formula  space group  case  theory  mean density of states in a window of roughly ±0.4 eV centred on EF [states/eV per atom]  spin polarization near the Fermi level [%]  max. atomic spin moment ms [μ_B]
Co3U2Si  P63/mmc  (0001) in-plane biaxial strain of +3.6%  BEEF-vdW  1.462  27.69  1.228